Compound	Space group	System	Functional	Remark	Vacuum work function [eV]
(100) Co3Cr surface	I4/mmm, No. 139	3.5 Å slab	PBEsol	-	4.60
HfZr2MoC4	R3m	(11-20) surface, 8.1 Å film	N12	-	3.15
(101) GaSn2Zr5 surface	I4/mcm, No. 140	12.2 Å slab	r²SCAN+SOC	-	3.56
(110) C2Hf4N3Nb surface	I4mm, No. 107	6.8 Å slab	PBEsol	-	2.68
Hf3MoRu2	-	(110) film, about 11 Å thick	PBEsol	-	4.38
(001) AgInSn3 surface	C2/m, No. 12	17.4 Å slab	HISS	-	4.19
(101) Bi2Nb4Si surface	I4/mcm, No. 140	11.1 Å slab	PBEsol	-	4.03
Ni2P3V4	-	(010) thin film, ~10 Å thick ({10-10} of the parent hexagonal lattice), outermost V replaced by Ta	HSEsol	-	4.00
(110) Al4Cu3Mn surface	P4/mmm, No. 123	8.2 Å slab	HSE06	-	4.46
Sc2TeS	P63/mmc	(11-20) surface, 7.6 Å film	r2SCAN	-	3.36
(110) Au2MgSc surface	Fm-3m, No. 225	7.0 Å slab	r²SCAN+SOC	-	3.75
CrTi2ZrN4	R3m	(11-20) surface, 7.6 Å film	HISS	doubtful: this k-mesh is coarse for a metal	2.96
Pd2Te2SeS	-	B substituting for Se in a sheet, 1 in 4	r²SCAN-L	doubtful	6.11
(10-10) Al6Ge2Rh surface	P-62m, No. 189	5.8 Å slab	r²SCAN+SOC	-	4.09
YbCuSb2	P4/nmm	(101) surface, 11.7 Å film	r²SCAN+D4	-	4.35
La3In2	Immm	(010) surface, 7.4 Å film	HSE06	doubtful	3.95
(001) As2Ni4Y surface	P42/mnm, No. 136	9.3 Å slab	r2SCAN	-	4.21
(110) CoHfInIr surface	F-43m, No. 216	4.5 Å slab	LDA	-	4.44
(110) AuLaSn surface	F-43m, No. 216	12.2 Å slab	HSE06	-	3.48
(10-10) CdCuGd surface	P-62m, No. 189	12.8 Å slab	HSE06	-	3.19
(110) AgAuIn surface	I4mm, No. 107	6.7 Å slab	OFR2	-	4.23
PtCu4	-	(001) film, about 7 Å thick, with Ag for the outermost Cu	HSE06	-	4.64
(010) Hf3Se surface	Cmcm, No. 63	10.2 Å slab	HSE06	-	3.74
(10-10) NSc3Zn surface	R-3c, No. 167	3.5 Å slab	PBEsol	-	3.02
NiPd3	-	(0001) thin film, t ≈ 9 Å, outermost Pd atoms replaced with Zn	SOGGA	-	4.64
(11-20) Fe5Ge surface	P-3m1, No. 164	8.0 Å slab	r2SCAN	-	4.71
(110) Al2MnTi surface	P4/mmm, No. 123	3.9 Å slab	SOGGA	-	4.22
(010) AgPdS4 surface	P2/c, No. 13	3.9 Å slab	r2SCAN	-	5.31
(001) GeNiZr surface	Pnma, No. 62	10.9 Å slab	r²SCAN+rVV10	-	3.54
(001) CrW2 surface	Cmcm, No. 63	4.3 Å slab	PBEsol	-	4.70
(100) Ni8Ti surface	I4/mmm, No. 139	3.7 Å slab	r2SCAN	-	4.40
(10-10) Ag2CaGa surface	R-3m, No. 166	6.5 Å slab	r²SCAN+D3(BJ)	-	3.25